Calculated properties

vdW-DF3-opt1 gives the (11-20) surface plane of rhombohedral RbPdF6 (space group R-3m) (3.9 Å film) (remark: doubtful: it includes the strain energy of another functional's geometry) a surface energy σ of 0.20 J m⁻².

SCAN+rVV10 gives orthorhombic Ir3Ni3GeSi5 (space group Pmm2) (remark: doubtful: it includes the strain energy of another functional's geometry) a ΔH_f of -0.44 eV per atom.

r²SCAN gives rhombohedral Pb2STe (space group R3m) a calculated electronic band gap of 1.28 eV.

r²SCAN predicts that indium incorporated on the iridium sublattice (InIr) in hexagonal La2RuIr3 (space group P6_3/mmc) (16.7% In) has a unit-cell parameter a of 5.523 Å, a c of 9.029 Å, an average distance from the dopant site to its 6 nearest neighbors of 2.768 Å and a lattice volume change on a per-atom basis of 3.784 %.